Zn adatom overlayer on W(110), in-plane cell area 1.14 nm² by RPBE//rev-vdW-DF2 (remark: not checked against measurements) -> mean adsorption energy per adsorbate (negative if bound) (0.9 per nm²) -1.15 eV, mean adsorption energy per adsorbate (negative if bound) (14.1 per nm²) -1.48 eV, mean adsorption energy per adsorbate (negative if bound) (17.6 per nm²) -1.20 eV, mean adsorption energy per adsorbate (negative if bound) (18.4 per nm²) -1.17 eV
HfCl4 adsorbed on a clean 4H-SiC (11-20) slab, adsorbed as the whole molecule, 0.93 per square nanometre by r²SCAN+rVV10 -> deformation energy of the surface 0.61 eV, deformation energy of the adsorbate 1.85 eV, interaction energy of the deformed adsorbate and surface -5.50 eV, nonlocal dispersion term of the adsorption energy -0.57 eV, zero-point energy change on adsorption 0.03 eV, highest harmonic wavenumber of the adsorbate 397 cm-1
amorphous MoO3 with 4.1 OH/nm² (model of the native oxide on Mo), MoCl5 adsorbed on a full inhibitor layer of butanethiol (bound by BuSH + OH* → C4H9S* + H2O; 4.1 per nm²), A = 1.46 nm² per cell by r²SCAN+rVV10 (remark: one patch of a glass that a learned potential made) -> shortest distance from the molecule's Cl to the surface's O 3.01 Å, height of the precursor's Mo above the undisturbed layer's top heavy atom -0.3 Å, net Bader charge of the adsorbed molecule -0.08 e
BaP4Pd2 (I4/mmm), crystal structure from r2SCAN by LAK -> ballistic conductance per area (across the (001) plane) 0.191 ×10¹⁵ S/m², ballistic conductance per area (across the (100) plane) 0.223 ×10¹⁵ S/m², ballistic conductance per area (across the (110) plane) 0.240 ×10¹⁵ S/m², ballistic conductance per area (across the (101) plane) 0.217 ×10¹⁵ S/m², ballistic conductance per area (across the (111) plane) 0.225 ×10¹⁵ S/m²